Simulation summary

| crystal | symmetry | method | calculated band gap [eV] |
|---|---|---|---|
| Zn$_2$CdMgS$_4$ | P$\bar{4}$2m | DD-RSH-CAM+SOC | 3.82 |